DFT results

ordered ZnS₀.₃₇₅Te₀.₆₂₅ [Pm], neutral vacancy on the zinc sublattice (site 5 of 8), 32-atom supercell, elemental reference states | HSE06 hybrid DFT (remark: doubtful: it includes the strain energy of another functional's geometry) | ΔEf: 2.90 eV
CaTa2O6 [C2/m], neutral Ta vacancy, 36-atom cell, from the pure elements | DFT (PBEsol) | ΔEf: 13.49 eV
NbTaIn₂N₄ [P6̄m2], neutral interstitial carbon atom, 32-atom supercell, elemental reference states | r2SCAN meta-GGA | ΔEf: 4.00 eV
Ca2Mg5Y [I4/mmm], neutral Ca vacancy, 32-atom cell, from the pure elements | HSE06 hybrid DFT (remark: doubtful: it includes the strain energy of another functional's geometry) | ΔEf: 1.38 eV